DFT results

According to rev-vdW-DF2, CH3O on CO/Ru(0001) at a precoverage of 9.8 CO/nm² (1.02 nm² cell) (remark: this method missed its lab check on clean surfaces) has a formation energy (against CH4(g), H2O(g) and H2(g)) of 0.22 eV and a change in adsorption energy from the clean surface (positive if weaker) of -0.12 eV.

At the rev-vdW-DF2 level, the Rh(CH3C(O)CHC(CH2)O)(CO)2 surface species on the (100) facet of Rh (remark: this method missed its lab check) shows a formation energy (against Rh(s), CH4(g), H2O(g) and H2(g)) of 6.02 eV.